1. TlGaTe2 (space group P3m1): rVV10 formation energy -0.1 eV atom⁻¹
2. MgHg4Se5 (space group I-4): PBEsol formation energy -0.4 eV atom⁻¹
3. yttrium palladium germanide Y2Pd2Ge (space group Immm, No. 71): PBEsol+DMFT largest persistent d-electron local moment in the paramagnet 0.000 μB, largest instantaneous d-shell magnetic moment 0.748 μB, quasiparticle mass enhancement 1.007
4. BSe (space group P-3m1): HSE06+D3 computed minimum direct band gap 4.146 eV